1. LaIrAl6 (P4/mmm): PBEsol ΔE_f -0.53 eV per atom
2. Sn3Se4 (Pbam, #55): PET-MAD-S 1.6 (machine-learned potential) (remark: doubtful: it relaxed to a cell whose proportions differ from the given one's by over 8%) ΔE_f -0.41 eV per atom
3. Rb3Ag2AuCl6 (C2/m, #12): LDA (remark: doubtful: it includes the strain energy of another functional's geometry) ΔE_f -1.16 eV per atom
4. K2CuGaF6 (C2/m): SevenNet-l3i5 (machine-learned potential) ΔE_f -2.44 eV per atom
5. VNiIrPt (Pmmm, #47): MACE-MPA-0 (machine-learned potential) ΔE_f -0.39 eV per atom
6. PbCdSn2Se4 (P2/m): PET-OMAD-S (machine-learned potential) ΔE_f -0.46 eV per atom
7. HfCoP (P-62m, #189): LDA (remark: doubtful: it includes the strain energy of another functional's geometry) ΔE_f -1.16 eV per atom
8. Cu2CdPbS2Se2 (Fmm2): PBEsol ΔE_f -0.30 eV per atom
9. SiGe3S4Se4 (P1, #1): r2SCAN ΔE_f -0.43 eV per atom
10. ZrSn2S5Se (P3m1, #156): optB88-vdW ΔE_f -0.90 eV per atom
11. Hf4NiCu (P4/mmm, #123): PBEsol ΔE_f -0.24 eV per atom
12. CaRhO6Br (P312, #149): SevenNet-0 (machine-learned potential) ΔE_f -0.81 eV per atom